At the GGA-PBEsol level, Co2Sb3 (R-3c) (remark: without LO-TO splitting) shows a top zone-centre optical mode of 258 cm-1.
According to r²SCAN, Mg4MoW3N8 (Imm2) has a crystallographic density D_x of 9.174 g/cm³, an average distance from each atom to its closest neighbor of 2.128 Å, a unit-cell edge length a of 2.913 Å, a cell length b of 21.10 Å, a lattice parameter c of 5.046 Å and a mean Mo–neighbor distance (6 nearest neighbors) of 2.130 Å.
At the GGA-PBEsol level, TlAlPo2 (I4/mcm) shows an isotropic shear modulus μ (Hill approximation) of 15.36 GPa, a Young's modulus (Voigt–Reuss–Hill average) of 38.93 GPa, an elastic modulus C11 of 38.25 GPa, an elastic modulus C12 of 19.60 GPa, an elastic modulus C13 of 19.46 GPa and an elastic modulus C33 of 63.63 GPa.
According to GGA-PBEsol, arsenic substituting for phosphorus (As_P) (site 5 of 5) in InGa2B2P5 (R3m) (1 in 15) has a calculated energy gap between occupied and unoccupied states of 0.000 eV.
At the HISS level, WCrB2 (I41md) shows a DOS near E_F (about ±0.4 eV) of 0.281 states/eV per atom.
At the GGA-PBEsol level, the neutral selenium vacancy (V_Se) (next to 2 Pd and 1 Sn) in a sheet of PdSnSe4 (36-atom cell) shows a valence band maximum below the vacuum level of 5.48 eV.
At the GGA-PBEsol level, the (001) surface of BaIn4Ge2 (P42/mnm) (11.2 Å film) shows a specific surface energy of 0.51 J/m2.
According to OFR2, Mg3Y3AgZn2 (P-62m) has a DOS near E_F (about ±0.2 eV) of 0.834 states/eV per atom.